First-principles data

[r2SCAN meta-GGA] La5CuAg4 (space group P4/mmm): ε1 at 633 nm = -3.2, optical dielectric constant (imaginary part, 633 nm) = 12